Simulation summary

Q: What does DFT (r2SCAN) give for RbTlO2 (R-3m)?
A: The volume per atom is 16.8 Å³ per atom.

Task: estimate the DFT (PBE) result for MgPtCuIn3 (C2).
Answer: net magnetization 0.00 μ_B/atom

Task: estimate the r2SCAN+rVV10 result for RbOCN (rubidium cyanate) (Pbcm).
Answer: net magnetization 0.00 μ_B/atom

Q: What does r2SCAN+U give for V4NF5 (C2)?
A: The volume per atom is 12.2 Å³ per atom.